* Co3AlO6 (space group R3), (10-14) surface, no spin: DFT-r2SCAN (remark: may be polar) surface energy 2.69 J m⁻²
* B2 PtAl, (221) slab: DFT-PBE surface energy 1.17 J m⁻²
* CsPd3Tl2 (space group P-3m1), (0001) surface, another cut: r2SCAN+rVV10 surface energy 0.57 J m⁻²
* ZnAl2Ir2O7 (space group No. 160), (10-11) slab: DFT-r2SCAN (remark: may be polar) surface energy 2.06 J m⁻²
* Ba3BiAlO3 (space group No. 11), (102) slab: r2SCAN+rVV10 surface energy 0.77 J m⁻²
* RbLa2H2S2 (space group No. 164), (0001) slab: DFT-r2SCAN surface energy 0.50 J m⁻²
* ThN2H2 (space group No. 11), (10-1) slab: r2SCAN+rVV10 surface energy 0.36 J m⁻²
* BaLa2PdO5 (space group No. 127), (110) slab: DFT-r2SCAN surface energy 1.27 J m⁻²
* AcCuSi (space group No. 109), (110) slab: DFT-r2SCAN surface energy 1.04 J m⁻²
* Th7Rh3 (space group No. 186), (10-10) slab: DFT-r2SCAN surface energy 1.20 J m⁻²
* CsTa3SnSb4 (space group No. 191), (0001) slab: r2SCAN+rVV10 surface energy 0.25 J m⁻²
* inverse perovskite Ti3InN, (111) slab: DFT-PBE surface energy 1.79 J m⁻²